{"formula": "α-cristobalite SiO2(101) with 4.9 single silanols per nm²", "case": "C atom (in a molecule with no bond to the surface; bonded to 3 H and N) of intact adsorbed HNEtMe, coverage 0.61 per nm²", "xc": "PBEsol ΔSCF on r²SCAN+rVV10 geometries", "remark": "its lab check passed, but had no case like this; at best metastable, as a reacted form is lower", "C 1s binding energy (referenced to the vacuum level of the adsorbate-free surface, calibrated to one measured line) [eV]": 291.64}